Computed values

## orthorhombic Sb₂TeS₂ [Pnma]
r2SCAN+rVV10 results
volume: 27 Å³ per atom

## YNiRuSi2 [I-4m2]
r2SCAN meta-GGA results
bulk modulus: 156 GPa

## orthorhombic TiBi₂O₅ [Cmc2₁]
DFT (PBEsol) results
bulk modulus: 48 GPa

## hexagonal Ni₆NaGe₄ [P6̄m2]
r2SCAN meta-GGA results
volume: 13 Å³ per atom

## tetragonal Ga₈CoSc₂ [P4/mmm]
r2SCAN meta-GGA results
net moment: 0.0 μB per atom

## monoclinic MnAs₄ [C2/m]
r2SCAN meta-GGA results
calculated band gap: 0.0 eV

## CaYAlO4 [R3m]
HSE06 hybrid DFT results
calculated band gap: 5.1 eV

## orthorhombic CuErBaS₃ [Cmcm]
r2SCAN meta-GGA results
volume: 23 Å³ per atom

## monoclinic In₂Hg₃Se₆ [C2], gap: HSE06, wavelength: 589, thickness: 500
r2SCAN meta-GGA results
calculated Kane energy of the transition across the least direct gap: 2.58 eV

## monoclinic NbSnTe₆ [C2/m]
r2SCAN+rVV10 results
barrier to sliding: 5.55 meV/Å²
barrier to sliding, at the harder gap if there are two: 5.55 meV/Å²

## monoclinic SnTi₂O₆ [C2/m]
r2SCAN+U results
volume: 10 Å³ per atom

## monoclinic Lu₂O₄ [C2/m], Ni interstitial (Niᵢ)
r2SCAN, against HSE06's band edges results
defect's donor level, below the conduction-band bottom: 4.18 eV
defect's acceptor level, above the valence-band top: 1.75 eV
defect's deepest level, from the nearer band edge: 2.51 eV